Simulation summary

oxygen ingress at the Al/Sc-terminated (111) face of Al3Sc (weakest-bound of 9 O adatoms per supercell (10.3 atoms/nm²), from its preferred subsurface site in the top 2.15 Å to its preferred site 2.15 to 4.3 Å below the surface, others still adsorbed) was studied in RPBE + harmonic transition-state theory on rescaled rev-vdW-DF2 geometries and vibrations (remark: not checked against measurements; the layer reconstructs the surface, and other reconstructions may be lower), where its log₁₀ k (T = 200 °C, k in s⁻¹) equals -6.2, its log₁₀ k (T = 300 °C, k in s⁻¹) equals -2.8 and its log₁₀ k (T = 400 °C, k in s⁻¹) equals -0.4.

CH2CHCH* dissociation to CH2CHC* + H* at the (111) surface of iridium was studied in rev-vdW-DF2 (remark: this method missed its lab check), where its forward activation barrier from the adsorbed reactant equals 0.31 eV.

A Ga atom (with a share of the trapped electrons; neighbours O at 1.90, 1.94 and 1.97 Å; nearest metal In at 2.75 Å; 1.58 Å from the defect) at an O vacancy (charge 0; the missing O was bonded to 3 In and 1 Ga; nearest metals Ga at 1.6 Å, In at 1.9 Å, In at 2.4 Å, In at 2.4 Å and Ga at 3.5 Å) in amorphous mixed oxide of indium, gallium and zinc in the atomic proportions 2:1:2 was studied in HSE06 ΔSCF on r2SCAN geometries (remark: not checked against measurements; a learned potential made the glass), where its EB(Ga 2p) − ⟨EB(Ga 2p, defect-free film)⟩ equals -0.34 eV.

The reaction HfCl4 → HfCl3* + Cl* on clean (0001) surface of ruthenium (in-plane cell area 1.01 nm², pressure of the gas 10 Pa) was studied in transition-state theory on rev-vdW-DF2//r2SCAN+rVV10 (remark: this method missed its lab check on sticking probabilities; the saddle may be that of another motion), where its Ea(from adsorbed state, 250 °C) in the Arrhenius rate law equals 0.08 eV, its log10 of the rate constant from the adsorbed state in s⁻¹ at 250 °C equals 11.9, its log10 of the reverse rate constant in s⁻¹ at 250 °C equals 11.7 and its log10 of forward reaction events per site per second at 250 °C, disregarding the reverse reaction equals 4.1.

the removal of one hydrogen atom from an isolated HfH2F molecule to leave HfHF was studied in PBE0-D3(BJ)//ωB97X-D3(BJ) (remark: not checked against measurements; a structure keeps a stray imaginary mode), where its bond dissociation energy D_0 equals 3.16 eV.

Within r²SCAN, a monovacancy adjacent to substitutional copper in body-centered cubic niobium (at the global minimum of its migration energy profile) (remark: the same calculation in PBEsol missed its lab check) is found to have a V_rel of -14.0 Å^3.

A Cl atom (bonded to Al, and to Ru of the surface) of intact adsorbed AlMe2Cl on bare RuAl(110) (coverage 1.00 per nm²) was studied in r2SCAN+rVV10 (remark: at best metastable, as a reacted form is lower), where its chlorine–aluminum bond length equals 2.24 Å, its adsorbate–substrate bond distance d(Cl–Ru) equals 2.56 Å and its height above the topmost non-hydrogen atom of the adsorbate-free surface equals 2.6 Å.

Within LAK + defect scattering theory, interstitial chlorine in Al3Hf (I4/mmm, No. 139) (TiAl3 prototype, Pearson symbol tI8) (remark: not checked against measurements; a host atom left its site as it relaxed) is found to have a direction-averaged residual resistivity per atomic percent in the dilute limit of 23.7 μΩ cm per at.%.